r²SCAN+U gives HfMg2MnO6 (R3, #146) a mean on-site force constant Φ_ii of Mg of 171 N/m, a mean on-site force constant Φ_ii of Mn of 439 N/m, a mean on-site force constant Φ_ii of Hf of 381 N/m and a mean on-site force constant Φ_ii of O of 219 N/m.
r²SCAN predicts that kieserite-type ZnSeO4·H2O has a max. phonon frequency of 3360 1/cm, a maximum longitudinal phonon frequency at the Gamma point of 3359 1/cm, a phonon band center of 682 1/cm, a Debye characteristic temperature from the first moment of the phonon spectrum of 1308 K, a width of the largest phonon bandgap of 1646 1/cm and a zero-point vibrational energy of 126.8 meV/atom.
HSE06+SOC predicts that Pb6Se5 (C2/m, #12) has a Seebeck coefficient along the most conductive principal axis at 300 K without doping of 40 μV/K, a Seebeck coefficient along the most conductive principal axis at 600 K without doping of 70 μV/K, a Seebeck coefficient along the most conductive principal axis at 900 K without doping of 82 μV/K, a Seebeck coeff. (intrinsic, 2nd most conductive direction, 300 K) of -41 μV/K, a Seebeck coeff. (intrinsic, 2nd most conductive direction, 600 K) of -59 μV/K and a Seebeck coeff. (intrinsic, 2nd most conductive direction, 900 K) of -63 μV/K.
r²SCAN+SOC predicts that positive charge carriers (holes) in CaF6Pt (R-3, #148) (remark: The holes are so heavy that they may hop rather than move in bands, which the calculation assumes) has a largest ratio of power factor to scattering time at 300 K of 5.1 ×10¹⁰ W/(m K² s), a largest ratio of power factor to scattering time at 600 K of 3.5 ×10¹⁰ W/(m K² s) and a largest ratio of power factor to scattering time at 900 K of 2.6 ×10¹⁰ W/(m K² s).